Be(0001) on Ga2O3(010) (β-gallia structure) was studied in r2SCAN+rVV10 (remark: this method failed its lab check), where its work of separation equals 2.08 J m-2, its metal–substrate work of adhesion Wa (not exceeding 2σ_metal) equals 2.08 J m-2 and its wetting angle equals 88 deg.

Within r2SCAN+rVV10, B1 HoS (100) on tetragonal Ga2AsP (001) [zincblende (100)] (remark: this method failed a lab check: work of separation) is found to have a work of separation of 1.38 J m-2.

Within r2SCAN+rVV10, Pm-3m YMg(100) on Pm-3m SrMnO3(100) (remark: this method failed a lab check: work of separation) is found to have a work of separation of 7.25 J m-2.

cubic CdS (110) on top of β-ThCl4 (101) was studied in r2SCAN+rVV10 with HSE06 band edges, where its VBM of the film relative to the substrate equals 1.47 eV and its CBM of the film relative to the substrate equals -1.50 eV.

Within r2SCAN+rVV10 with HSE06 band edges, hexagonal WSe2 (0001) contacted by tetragonal YSi2 (001) (remark: this method failed a lab check: a barrier's change between two metals on one substrate) is found to have an n-type barrier height of 0.66 eV and a p-type barrier height of 0.76 eV.

Within r2SCAN+rVV10, monoclinic La2SiO5 (100) on orthorhombic SrGd2O4 (001) is found to have a work of separation of 1.11 J m-2, a minimum interfacial distance of 2.27 Å and an interface dipole potential of -1.04 eV.

Within r2SCAN+rVV10, hexagonal TaB2 (0001) on orthorhombic Si2N2O (110) is found to have a minimum interfacial distance of 2.05 Å and an interface dipole potential of 0.55 eV.

P63/mmc Sc2O2S(0001) on I-42m Cu2ZnSiTe4(001) was studied in r2SCAN+rVV10 with HSE06 band edges, where its VBM of the film relative to the substrate equals -2.02 eV and its CBM of the film relative to the substrate equals 0.35 eV.